## Al/Cl co-substituted polar orthorhombic ZrO2, Al at 3.12% of the cation sublattice and Cl at 1.56% of the anion sublattice, stress-free, one quasi-random Zr31AlO63Cl cell, single domain, axis 1 the long one and 3 along the polarization as counted from fluorite
DFT-PBEsol results
remark: not checked against measurements
C11: 331 GPa
C22: 365 GPa
C33: 357 GPa
C23: 122 GPa
C13: 98 GPa
C12: 131 GPa

## gaseous Si(NEtMe)(OMe)3, name: (ethylmethylamino)trimethoxysilane
binary-encounter-Bethe (BEB) theory on G0W0 levels//ωB97X-D3(BJ) results
remark: not checked against measurements
total electron impact ionisation cross-section at 10 eV: 0.199 Å²
total electron impact ionisation cross-section at 12 eV: 0.802 Å²
total electron impact ionisation cross-section at 15 eV: 3.11 Å²
total electron impact ionisation cross-section at 20 eV: 9.06 Å²
total electron impact ionisation cross-section at 30 eV: 18.3 Å²
total electron impact ionisation cross-section at 50 eV: 26.3 Å²

## trimolybdenum silicide (Mo3Si) (Pm-3n), In solute, rich limits set by the pure elements or spontaneous vacancies, ignoring other compounds
DFT-r2SCAN results
remark: this method missed its lab check; this route is in doubt
activation energy for Mo-vacancy-mediated diffusion at equilibrium under Mo-rich conditions, referenced to the most stable site: 6.61 eV
equilibrium activation energy Q for diffusion via Mo vacancies in the Si-rich limit, measured from its lowest-energy site: 4.41 eV

## gas-phase ligand transfer Rh(hfacac)(CO)2 + Al(CH3)2Cl -> RhCl(CO)2 + Al(hfacac)(CH3)2, hfac: hexafluoroacetylacetonate
r2SCAN-D4//ωB97X-D3(BJ) results
remark: not checked against measurements
H(products) − H(reactants) at 298 K: -1.7 kJ mol⁻¹

## beta-silicon nitride, Ir interstitial (Ir_i), charge -3, atom: Si with 4 N at 1.81 to 1.91 Å and 1 Ir at 2.40 Å, 2.4 Å from the defect
r2SCAN ΔSCF results
remark: such values missed their lab check; the frozen core may make Si's shifts 10 to 20% too large
EB(Si 2p) − EB(Si 2p, perfect crystal): -2.17 eV
initial-state component of the silicon 2p XPS chemical shift, referenced to the defect-free host: -1.67 eV
ΔEB(Si 2p) due to final-state effects (vs. the pristine host): -0.50 eV

## gaseous Sn(NMe2)3, name: tris(dimethylamido)tin
binary-encounter-Bethe (BEB) theory on G0W0 levels//ωB97X-D3(BJ) results
remark: not checked against measurements
total electron impact ionisation cross-section at 8 eV: 0.195 Å²
total electron impact ionisation cross-section at 10 eV: 1.35 Å²
total electron impact ionisation cross-section at 12 eV: 2.83 Å²
total electron impact ionisation cross-section at 15 eV: 5.91 Å²
total electron impact ionisation cross-section at 20 eV: 12.8 Å²
total electron impact ionisation cross-section at 30 eV: 22.5 Å²

## gallium nitride (GaN), Be–As defect pair (Be_Ga–As_N), charge -1
DFT-r2SCAN results
mean Bader charge per atom for 3 N atoms lying 2.2 Å from the defect center: -1.74 e
mean Bader charge per atom for 3 Ga atoms lying 2.9 Å from the defect center: 1.38 e
net Bader charge of one gallium atom located 3.0 Å from the centre of the defect: 1.62 e
mean Bader charge per atom for 3 Ga atoms lying 3.2 Å from the defect center: 1.61 e
net Bader charge of one nitrogen atom located 3.2 Å from the centre of the defect: -1.61 e
mean Bader charge per atom for 2 Ga atoms lying 3.6 Å from the defect center: 1.61 e

## in-plane W diffusion along the coincidence interface between Rh(111) and Si-terminated 3C-SiC(111), matched at 4:3 surface cells, rotated by 30°, SiC strained by 0.7% and 0.7%
RPBE results
remark: the same calculation in r2SCAN missed its lab check; an idealized interface
ΔE_seg (reference: most stable solute site in bulk Rh, negative = segregation favored): -0.07 eV

## reaction Ru(cymene)(chd)* → Ru(cyclo[C(CH(CH2)(CH3))CHCHC(CH3)CHCH])(chd)* + H* on Ru(10-15) precovered with 0.6 cymene per nm², 1.69 nm² cell, chd: 1,3-cyclohexadiene, cymene: p-cymene
harmonic transition-state theory on rev-vdW-DF2 results
remark: this method missed its lab check on clean surfaces' barriers; the search may have missed a lower arrangement of the layer; may be too fast, as any rise to the separated fragments isn't counted
log10 γ (reaction probability per gas-phase collision with the surface, no blocking by the layer, 300 °C): 0.0

## amorphous mixed oxide of indium, gallium and zinc in the atomic proportions 3:1:1, Zn atom (bonded to 4 O at 1.93 to 2.09 Å), defect-free, quenched sample 8
LAK on r2SCAN geometries results
remark: such values missed their lab check; a learned potential made the glass
⁶⁷Zn quadrupolar coupling constant C_Q: 30.3 MHz

## silicon carbide (SiC) (F-43m), Be_Si substitutional defect at a 90° Shockley partial with Si core, Burgers vector 1/6⟨112⟩, line along ⟨110⟩, glide plane (111), core structure: glide set, with the double-period reconstruction, one defect per 12.3 Å of line
DFT-r2SCAN results
remark: this method missed its lab check in Si
defect–dislocation binding energy at EF = EV + 0.52 eV, positive for attraction: 3.26 eV
defect–dislocation binding energy at EF = EV + 1.72 eV, positive for attraction: 1.16 eV

## (-111) surface of monoclinic HfO2, hydroxylated with 2.3 terminal and 2.3 bridging OH per nm², reaction O-H* + ZrI4 → O-ZrI3* + HI (first ligand exchange), 1.31 nm² cell
RPBE//r2SCAN+rVV10 results
remark: not checked against measurements
final-state energy with the by-product desorbed, referenced to the isolated reactants (best site found): -0.20 eV